## (010) In₂S₃ surface in Fddd, 8.0 Å film
hybrid DFT (HSE06) results
remark: doubtful: this method may have relaxed the cell to another structure than the given one
ionization energy: 6.70 eV

## Bi₂Sb₂S₃Te₃ in P2/m, 2D form, 1 layer
TASK results
ionization energy: 5.07 eV